HSE06 gives Mg at the B position paired with Mg at the B position (MgB–MgB) in h-boron nitride (at the measured lattice, charge -1, spin 1/2, about C1 symmetry) (remark: this charge is never the stable one) an integrated spin density summed over all B sites of 0.01 electrons, an integrated spin density summed over all Mg sites of 0.01 electrons and an integrated spin density summed over all N sites of 0.98 electrons.